Calculated properties

At the r²SCAN+rVV10 level, cubic CuI(110) on a tetragonal CuGaS₂(110) substrate shows a work of separation of 0.309 J/m², a shortest distance across of 2.20 Å and an interface dipole of -0.460 eV.

At the r²SCAN+rVV10 level, rhombohedral RbTmS₂(101̄4) on a cubic BaSnO₃(110) substrate shows a work of separation of 0.853 J/m², a shortest distance across of 2.19 Å and an interface dipole of -0.101 eV.

According to r2SCAN meta-GGA, PbRe on amorphous ZrO2 (remark: a learned potential made the glass) has a work function of the parted electrode of 3.97 eV and a unrelaxed work of separation of 0.344 J/m².

At the r²SCAN+rVV10 with HSE06 band edges level, cubic Ar(100)/orthorhombic BaSi₂O₅(100) shows a valence offset (film less substrate) of -4.80 eV and a conduction offset (film less substrate) of -1.06 eV.

At the r²SCAN+rVV10 with HSE06 band edges level, monolayer MoSSe (Se side down) on Sn(101) (remark: this method failed a lab check: a barrier's change between two contacts, against spectra) shows an electron barrier of 0.910 eV and a hole barrier of 1.04 eV.

At the r²SCAN+rVV10 with HSE06 band edges level, tetragonal Ba₂ZrO₄(001)/tetragonal Ba₂CaWO₆(001) shows a valence offset (film less substrate) of 0.200 eV and a conduction offset (film less substrate) of 0.565 eV.

According to r²SCAN+rVV10, R-3m RbErO2(10-11) on I-42d CdGeAs2(110) has a work of separation of 0.748 J/m², a shortest distance across of 1.94 Å and an interface dipole of -4.13 eV.

At the r²SCAN+rVV10 with HSE06 band edges level, a film of orthorhombic YSi(010) on tetragonal Ag₄SiO₄(101) (remark: this method failed a lab check: a barrier's change between two metals on one substrate) shows an electron barrier of 0.584 eV and a hole barrier of 1.21 eV.

At the r2SCAN meta-GGA level, a Hf₃Ni gate electrode on a-HfSiO₄ (remark: a learned potential made the glass; this method failed a lab check: effective work function on HfO₂) shows an effective work function of 4.02 eV.

According to r²SCAN+rVV10, cubic BaSnO₃(100) on a cubic Li₂AgSb(100) substrate has a work of separation of 2.09 J/m², a shortest distance across of 1.93 Å and an interface dipole of 0.462 eV.

At the r²SCAN+rVV10 level, zinc-blende indium phosphide shows an energy of formation of -0.35 eV per atom. In experiments on it, the formation enthalpy is -88.7 kJ/mol (298 K).

At the r²SCAN+rVV10 with HSE06 band edges level, a film of bcc Mo(100) on rhombohedral BaSnF₆(101̄0) (remark: this method failed a lab check: a barrier's change between two metals on one substrate) shows an electron barrier of 1.38 eV and a hole barrier of 6.37 eV.

According to r²SCAN+rVV10 with HSE06 band edges, rhombohedral Ba₃Nb₂O₈(0001)/SiC(111)A [F4̄3m], lattice match 2 has a valence offset (film less substrate) of -4.06 eV and a conduction offset (film less substrate) of -0.0890 eV.

According to r²SCAN+rVV10, the Ni(111)–Sb₂Te₃ monolayer interface has a unrelaxed work of separation of 1.56 J/m², a spacing of 2.14 Å, a work function of the contact of 4.97 eV and a change of vacuum level on adding the sheet of -0.543 eV.

At the r²SCAN+rVV10 with HSE06 band edges level, tetragonal BiOF(001)/rhombohedral Al₂O₃(112̄3) shows a valence offset (film less substrate) of -0.487 eV and a conduction offset (film less substrate) of -4.48 eV.

At the r²SCAN+rVV10 with HSE06 band edges level, cubic NaCl(100)/rock-salt LiF(100), lattice match 2 shows a valence offset (film less substrate) of 1.84 eV and a conduction offset (film less substrate) of -3.33 eV.

At the r²SCAN+rVV10 with HSE06 band edges level, Pnma Ba3GeO(010) on Cmc21 Ca3Ti2O7(100) shows a valence offset (film less substrate) of 3.42 eV and a conduction offset (film less substrate) of -0.0349 eV.

At the r²SCAN+rVV10 level, C2/m TiO(001) on P63/mmc CuAlO2(11-20) (remark: this method failed a lab check: work of separation) shows a work of separation of 1.80 J/m².

At the HSE06 + SOC level, a Si/Si₀.₄₃₇₅Ge₀.₅₃₁₂₅Sn₀.₀₃₁₂₅ heterostructure grown on Si₀.₂₅Ge₀.₇₅(001) shows an electron barrier from the first layer into the second of 0.546 eV, a hole barrier from the first layer into the second of -0.287 eV, a calculated first layer's gap of 0.627 eV and a calculated second layer's gap of 0.886 eV.

At the r²SCAN+rVV10 with HSE06 band edges level, a film of hexagonal NbN(101̄0) on monoclinic LaVO₄(011) (remark: this method failed a lab check: a barrier's change between two metals on one substrate) shows an electron barrier of 2.00 eV and a hole barrier of 3.12 eV.

At the r²SCAN+rVV10 level, P-3m1 Ba3MgNb2O9(11-20) on Fm-3m ZrO2(110) shows a work of separation of 1.65 J/m², a shortest distance across of 2.01 Å and an interface dipole of 0.357 eV.

According to r²SCAN+rVV10, F-43m ZnS(110) on F-43m GaSb(110) has a work of separation of 0.363 J/m², a shortest distance across of 2.39 Å and an interface dipole of 0.364 eV.

According to r²SCAN+rVV10 with HSE06 band edges, tetragonal InPS₄(100)/monoclinic Ga₂O₃(100) has a valence offset (film less substrate) of 0.639 eV and a conduction offset (film less substrate) of -0.0625 eV.

At the HSE06 + SOC level, AlN/In0.0625Ga0.9375N on GaN(0001) (remark: this method failed a lab check: barrier for holes) shows a hole barrier from the first layer into the second of -0.576 eV.

At the r²SCAN+rVV10 level, trigonal Pr₂O₂S(0001) on a rock-salt KI(100) substrate shows a work of separation of 0.292 J/m², a shortest distance across of 2.97 Å and an interface dipole of 0.388 eV.

At the r²SCAN+rVV10 level, monoclinic Lu₂SiO₅(201̄) on a tetragonal HfO₂(100) substrate shows a work of separation of 1.66 J/m², a shortest distance across of 2.02 Å and an interface dipole of 0.276 eV.

According to r2SCAN meta-GGA, Be on amorphous ZrO2 (remark: a learned potential made the glass) has a work function of the parted electrode of 4.08 eV and a unrelaxed work of separation of 2.97 J/m².

According to r²SCAN+rVV10, fcc Cu(100) on a cubic Cu₃TaS₄(100) substrate (remark: this method failed a lab check: work of separation) has a work of separation of 1.03 J/m².

At the r²SCAN+rVV10 with HSE06 band edges level, monoclinic Y₂Si₂O₇(010)/orthorhombic GeS(100) shows a valence offset (film less substrate) of -3.14 eV and a conduction offset (film less substrate) of 1.78 eV.

At the r²SCAN+rVV10 with HSE06 band edges level, cubic ZnS(110)/tetragonal Rb₂HgO₂(001), lattice match 2 shows a valence offset (film less substrate) of -2.68 eV and a conduction offset (film less substrate) of -2.67 eV.

According to r²SCAN+rVV10, orthorhombic CaAg(010) on an orthorhombic Ba₂ZnAs₂(010) substrate has a shortest distance across of 3.11 Å and an interface dipole of 0.795 eV.

According to r²SCAN+rVV10 with HSE06 band edges, a film of fcc Cu(110) on trigonal MgCl₂(0001) (remark: this method failed a lab check: a barrier's change between two metals on one substrate) has an electron barrier of 1.69 eV and a hole barrier of 5.32 eV.